Simulation summary

Al/Sc-terminated Al3Sc(111) with one Al atom 4.9 Å below the surface replaced by Ga
functional: rev-vdW-DF2
height of the gallium atom over the uppermost atoms of the pristine surface: -4.92 Å
Ga off-centering distance: 0.00 Å
d_min(Ga–Sc): 2.84 Å
d_min(Ga–Al): 2.90 Å
q_Bader(Ga): -0.96 e
largest shift in a host atom's position: 0.03 Å